Q: What does r²SCAN+rVV10 give for CoPt₅ (space group No. 12) (at p = 16 GPa)?
A: The N(E) within ~0.2 eV of EF is 0.970 states/eV per atom, the spin polarization P close to the Fermi level is -25.57 % and the largest on-site spin moment is 2.218 Bohr magnetons.

Q: What does B3PW91 give for Ga₃AlN₃P (space group No. 160) (under biaxial strain of -1% in the (0001) plane)?
A: The calculated band gap Eg is 1.27 eV.

Task: estimate the r²SCAN+D3(BJ) result for VSn₂Pt₂Te₁₀ (space group No. 164) (remark: doubtful: it includes the strain energy of another functional's geometry).
Answer: E_f -0.30 eV per atom

Task: estimate the rVV10 result for PdNb₂Se₆ (space group No. 12) (under biaxial strain of -0.5% in the (100) plane).
Answer: N(E) within ~0.2 eV of EF 0.201 states/eV per atom, energy relative to the unstrained structure 0.361 meV/atom and mean in-plane normal stress in the tension-positive convention -0.480 GPa

Task: estimate the r²SCAN+rVV10 result for ordered Mg₀.₅Cd₀.₅Cl (space group No. 194).
Answer: E_f -1.45 eV per atom

Q: What does DFT (PBEsol) give for YNiMn (space group No. 51)?
A: The E_f is -0.06 eV per atom.

Q: What does HSE06+D3(BJ) give for AsS (space group No. 194) (at p = 4.5 GPa) (remark: doubtful)?
A: The Fermi velocity averaged over the Fermi surface is 10.97 10⁵ m/s.

Q: What does HSE06 hybrid DFT give for α-NbO₂ (under biaxial strain of -1% in the (001) plane) (remark: without LO-TO splitting)?
A: The ω_max(Γ) is 844 cm^-1.

Q: What does PET-OMat-S (machine-learned potential) give for ZrRh4Au4 (space group I4/mmm)?
A: The atomic volume is 16.3 A^3/atom.

Task: estimate the DFT (PBEsol) result for LaAu₄Pb₃ (space group No. 123).
Answer: lowest ω_opt(Γ) (< 0 if imaginary) -27.14 cm^-1

Q: What does PET-OMat-S (machine-learned potential) give for FeNi₇B₄ (space group No. 35) (+4.5% shear, axes [001] and [010])?
A: The energy relative to the unstrained structure is 5.146 meV/atom and the σ_shear is 4.272 GPa.

Task: estimate the sX-LDA result for C6H14F2N2O10Sn2 (space group P-1) (at 3 GPa).
Answer: calculated band gap Eg 3.36 eV

Task: estimate the DFT (PBEsol) result for In₃BN₂As₂ (space group No. 8).
Answer: atomic volume 17.5 A^3/atom

Q: What does WC give for YPt₂Ge₂ (space group No. 129) (at p = 3 GPa)?
A: The calculated band gap Eg is 0.00 eV.

Task: estimate the r2SCAN meta-GGA result for TaCo5Al4 (space group P4/mmm).
Answer: a 2.795 Å, c-axis lattice parameter 15.04 Å, crystal density 8.250 g/cm^3, ⟨dNN⟩ 2.454 Å, min. Al–1NN distance 2.426 Å and longest Al–X distance (X = first-shell neighbor) 2.461 Å

Task: estimate the r2SCAN meta-GGA result for BaIrPb (space group No. 129) (at p = 6 GPa).
Answer: atomic volume 26.4 A^3/atom

Task: estimate the HSEsol result for InGa6Sb7 (space group R3).
Answer: calculated minimum direct band gap 0.547 eV and orientationally averaged effective hole mass (harmonic average) 0.066 m₀

Q: What does r2SCAN meta-GGA give for Sr₃PbCu₂O₆ (space group No. 2) (P-1-type order, 39% pairs of dissimilar atoms)?
A: The E_f is -1.97 eV per atom.

Q: What does GAM give for Co₂Pd₅Cu (space group No. 139)?
A: The N(E) within ~0.2 eV of EF is 1.722 states/eV per atom, the spin polarization P close to the Fermi level is -82.83 % and the largest on-site spin moment is 2.204 Bohr magnetons.

Experimentally, unstrained HfSiO4 (amorphous) has a band gap of 6.0 eV.
Task: estimate the HSE06 hybrid DFT result for HfSiO₄ (space group No. 216) (ε_[110] = -2.4%, uniaxial).
Answer: calculated band gap Eg 6.23 eV

Task: estimate the DFT (PBE) result for Sm₃VBi₅ (space group No. 193).
Answer: a 9.529 Å and c-axis lattice parameter 6.528 Å

Task: estimate the TM result for A-type Eu₂O₃.
Answer: magnetic moment per atom 2.40 μB/atom

Q: What does DFT-LDA give for B2 IrAl (uniaxially strained by +1.5% along [001], zero transverse strain)?
A: The calculated band gap Eg is 0.00 eV.

Task: estimate the r2SCAN meta-GGA result for VNb₂CN₂ (space group No. 164) (remark: doubtful: a missing or small moment may come from starting with too little spin, or none).
Answer: crystal density 7.476 g/cm^3, ⟨dNN⟩ 2.145 Å, a 3.073 Å, c-axis lattice parameter 7.514 Å and average V-site bond length (6 nearest neighbors) 2.108 Å